First-principles data

PBE+D3(BJ) predicts that ordered CdS0.75Se0.25 in Cm, monoclinic (-4.5% biaxial strain in the (001) plane) has a theoretical smallest direct gap of 0.762 eV.